Calculated properties

## Ba2SrPd4Bi3 (C222), point defect Cd(Bi) (5-fold site), 1 in 9
r2SCAN results
cell length a: 6.915 Å
cell length b: 6.886 Å
unit-cell parameter c: 11.49 Å
⟨dNN⟩ (dopant site, 5-fold coordination): 2.877 Å
lattice volume change on a per-atom basis: -0.364 %

## LiYF4 (I41/a)
PBEsol results
electron band mass: 0.61 mₑ

## Ba3Au4Cu2 (C2/m)
LDA results
theoretical band gap Eg: 0.0 eV

## Zr3TiTe8, point defect Bi(Te) (next to 1 Ti and 2 Zr) in a sheet, 1 in 24
HSE06 results
remark: doubtful: it includes the strain energy of another functional's geometry
energy of substitution: 1.7 eV